First-principles data

BaCuAu (P-6m2) | r2SCAN | V/N: 26.5 Å^3/atom
Li4PtGeO6 (C2) | r2SCAN | V/N: 8.8 Å^3/atom
Hf6Fe5Co (Immm) | r2SCAN | V/N: 15.5 Å^3/atom
TiCu4Zn (F-43m) | r2SCAN | V/N: 12.8 Å^3/atom
Li2HgCl4 (P-42m) | r2SCAN+rVV10 | V/N: 23.8 Å^3/atom
Sc6CuIn2 (P-62m) | r2SCAN | V/N: 22.5 Å^3/atom
K3Na3VI8 (R-3m) | r2SCAN+U+rVV10 | V/N: 38.6 Å^3/atom
Y4CuGe8 (Pmm2) | r2SCAN | V/N: 20.5 Å^3/atom
TlSmSnBr6 (P312) | r2SCAN+rVV10 | V/N: 37.0 Å^3/atom
TaMoIrPt (Pmmm) | r2SCAN | V/N: 15.4 Å^3/atom
CuGaAl (F-43m) | r2SCAN | V/N: 15.6 Å^3/atom
KBaVS4 (P21/m) | r2SCAN+rVV10 | V/N: 27.3 Å^3/atom